| Compound | Symmetry | Functional | Remark | Bulk modulus [GPa] |
|---|---|---|---|---|
| Cr$_7$Ir | P4/mmm | GGA-PBEsol | doubtful | 243 |